AgCu2I4 (space group P-42m), -1% biaxial strain in the (110) plane by DFT (r2SCAN) -> strain normal to the (110) plane 0.704 %
tetragonal Ta4Pd intermetallic (space group I4/m) by DFT (LDA) -> density of states within about 0.2 eV of the Fermi level 0.895 states/eV per atom
Y3MoO6 (space group R-3), +2% biaxial strain in the (10-10) plane by DFT-PBEsol (remark: doubtful: a missing or small moment may come from starting with too little spin, or none) -> density of states within about 0.4 eV of the Fermi level 0.596 states/eV per atom, energy relative to the unstrained cell 6.390 meV/atom, mean in-plane stress, positive in tension 4.027 GPa
monoclinic Fe2Co3Mn4 intermetallic (space group C2/m) by DFT-PBEsol (remark: doubtful) -> energy of formation 0.0 eV/atom